| Formula | Space group | Method | one-dimensional rms displacement of Ti atoms at 298 K [angstrom] | one-dimensional rms displacement of Ge atoms at 298 K [angstrom] |
|---|---|---|---|---|
| Ti3Ge | I-4 | r2SCAN | 0.077 | 0.073 |